{"formula": "tetragonal CoPt₆In", "sg": "P4/mmm, No. 123", "case": "biaxially strained by +1% in the (001) plane", "xc": "DFT (LDA)", "remark": "not the ground state", "net spin moment [μ_B/atom]": 0.37}
{"formula": "rhombohedral CoPt₄", "sg": "R-3m, No. 166", "case": "spiral magnetic structure, 120° turn angle", "xc": "SOGGA", "net spin moment [μ_B/atom]": 0.01}
{"formula": "rhombohedral UAu₂Sn", "sg": "R-3m, No. 166", "xc": "DFT-PBEsol", "net spin moment [μ_B/atom]": 0.00}
{"formula": "hexagonal VS", "sg": "P6₃mc, No. 186", "case": "up-up-down-down spin configuration", "xc": "WC", "net spin moment [μ_B/atom]": 0.00}
{"formula": "CoFe8Ni3", "sg": "P2/m", "xc": "HSEsol", "net spin moment [μ_B/atom]": 2.41}
{"formula": "tetragonal EuFCl", "sg": "P4/nmm, No. 129", "case": "uniaxial strain ε = +1% along [001]", "xc": "r2SCANh", "net spin moment [μ_B/atom]": 2.33}
{"formula": "rhombohedral Cu₂Cr₃NbS₈", "sg": "R-3m, No. 166", "xc": "DFT (LDA)", "net spin moment [μ_B/atom]": 0.59}
{"formula": "trigonal TlRhCrO₆", "sg": "P312, No. 149", "xc": "DFT-r2SCAN", "remark": "doubtful", "net spin moment [μ_B/atom]": 0.00}
{"formula": "CrTe₂", "case": "freestanding sheet", "xc": "DFT-r2SCAN", "net spin moment [μ_B/atom]": 0.85}
{"formula": "orthorhombic TaMnNi₅Rh", "sg": "Pmmm, No. 47", "case": "uniaxial strain ε = -1.6% along [010]", "xc": "r2SCAN+SOC", "net spin moment [μ_B/atom]": 0.66}
{"formula": "rhombohedral Hf₂MnCo₃", "sg": "R-3m, No. 166", "case": "(0001) in-plane biaxial strain of -1.5%, no out-of-plane cell relaxation", "xc": "DFT-HSE06", "net spin moment [μ_B/atom]": 0.95}
{"formula": "Fe3Ga", "sg": "Immm", "xc": "AM05", "net spin moment [μ_B/atom]": 1.68}